crystal & system & functional & remark & quadrupole coupling C_Q of ¹⁷O [MHz] \\
\hline
low-density amorphous InGaZnO4 (5.53 g/cm³) & O atom (bonded to 3 In and 1 Ga; 3.67 Å from the defect) at an O vacancy holding one H (charge +1; as H on metal; the missing O was bonded to 3 In and 1 Ga; nearest metals Ga at 1.9 Å, In at 2.5 Å, In at 2.5 Å, In at 2.6 Å and Ga at 3.3 Å) & LAK on r²SCAN geometries & such values missed their lab check; a learned potential made the glass & 1.44 \\